Sb substituting for Sn in a sheet of HfSnPtSe6 (1 in 4) was studied in HSE06 hybrid DFT, where its EA equals 5.27 eV.
Within MACE-MPA-0 (machine-learned potential), the trigonal GaAl3As3Sb (11-20) surface [P3m1, trigonal] (d_slab = 10.2 Å) is found to have a γ_surf of 0.50 J m⁻².
MnCu2Al Heusler alloy [Fm-3m, cubic] was studied in GGA-PBEsol, where its ΔHf equals -0.10 eV/atom.
Rb substituting for Ba (14-fold site) in Ba5SnGe2 [Fmmm] (1 in 20) was studied in HSE06 hybrid DFT, where its energy of substitution equals 0.94 eV.
A neutral Cd vacancy (site 5 of 5) in PbCd5S2Se4 [Cm] (36-atom cell, from the pure elements) was studied in r2SCAN+rVV10 (remark: doubtful: it includes the strain energy of another functional's geometry), where its defect formation enthalpy ΔHf equals 3.08 eV.
Within r2SCAN+rVV10, orthorhombic CrRu3Al2 [Cmmm, orthorhombic] is found to have a theoretical electronic band gap of 0.00 eV.
The (100) surface of PrCoGe [P4/nmm] (4.1 Å film) was studied in BEEF-vdW (remark: doubtful: it includes the strain energy of another functional's geometry), where its γ_surf equals 1.06 J m⁻².
Within r2SCAN meta-GGA, tetragonal MnCo2Ge [I4/mmm, tetragonal] is found to have a unit-cell edge length a of 4.020 angstrom, a c-axis lattice parameter of 5.685 angstrom, a D_calc of 8.872 g cm⁻³, an average nearest-neighbor distance of 2.462 angstrom and a Mn–neighbour distance averaged over the 8 closest atoms of 2.462 angstrom.
A Zr_{Ti} center in cubic TiCo2Ga [Fm-3m, cubic] (1 out of 8) was studied in r2SCAN meta-GGA, where its N(E) within ~0.4 eV of EF equals 0.416 states/eV per atom, its spin polarization ratio near the Fermi energy equals 57.11 %, its net spin magnetic moment per cell equals 8.178 μ_B and its largest single-site spin moment (m_max) equals 0.818 μ_B.
the tetragonal Ta2Rh (100) surface [I4/mcm, tetragonal] (d_slab = 12.5 Å) was studied in r2SCAN meta-GGA, where its vacuum work function equals 4.02 eV.
A Fe_{Zn} center in tetragonal Cu2ZnGaTe4 [I-42m, tetragonal] (1 out of 4) was studied in r2SCAN+rVV10, where its energy of substitution equals 1.08 eV.
Within r2SCAN meta-GGA, a neutral Na vacancy in Na2TlPS4 [I-42m] (32-atom cell, from the pure elements) is found to have a defect formation enthalpy ΔHf of 3.28 eV.
Within PBEsol+D3(BJ), a neutral Sb_{As} center (site 4 of 5) in monoclinic Al8PAs5Sb2 [Pm, monoclinic] (supercell of 48 atoms) is found to have a theoretical largest Eg near the Fermi energy of 0.756 eV and a theoretical HOMO-LUMO energy gap ΔEHL of 0.756 eV.
the rhombohedral NaF3 (11-20) surface [R-3m, rhombohedral] (d_slab = 3.7 Å) was studied in GGA-PBEsol, where its γ_surf equals 0.20 J m⁻².
the orthorhombic MgCdZnS3 (100) surface [Imm2, orthorhombic] (d_slab = 7.9 Å) was studied in HSE06 hybrid DFT, where its γ_surf equals 0.47 J m⁻².
The (001) face of tetragonal lanthanum orthovanadate (LaVO4) [I4_1/a, tetragonal] (d_slab = 14.8 Å) was studied in GGA-PBEsol, where its IP equals 6.83 eV.
the MnP-type iridium monosilicide (010) surface [Pnma, orthorhombic] (d_slab = 4.9 Å) was studied in GGA-PBEsol, where its theoretical electronic band gap equals 0.00 eV.
Within DFT-LDA, the tetragonal BaCuSn (100) surface [P4/nmm, tetragonal] (d_slab = 9.4 Å) (remark: doubtful: it includes the strain energy of another functional's geometry) is found to have a γ_surf of 0.88 J m⁻².
Within r2SCAN meta-GGA, the trigonal Ga4NP2As (11-20) surface [P3m1, trigonal] (d_slab = 7.4 Å) is found to have an average nearest-neighbor distance of 2.169 angstrom, a film thickness (nucleus to nucleus) of 6.637 angstrom and a smallest interatomic separation of 1.847 angstrom.
Within revTPSS, the (010) surface of RuAsSe [P21/c] (9.1 Å film) is found to have a vacuum work function of 4.61 eV.
tetragonal La5Cu4Zn [P4/mmm, tetragonal] was studied in r2SCAN+rVV10, where its ΔHf equals -0.14 eV/atom.
Within r2SCAN meta-GGA, a Ga_{B} center in hexagonal CaNi4B [P6/mmm, hexagonal] (1 out of 6) is found to have an energy of substitution of 1.26 eV.
The (001) surface of Pd2NiTe4 [C2/m] (11.6 Å film) was studied in PET-OMat-S (machine-learned potential), where its γ_surf equals 0.69 J m⁻².
A neutral V_{Ru} center in tetragonal Y2RuCoSi2 [P-4m2, tetragonal] (supercell of 24 atoms) was studied in WC, where its N(E) within ~0.4 eV of EF equals 0.664 states/eV per atom.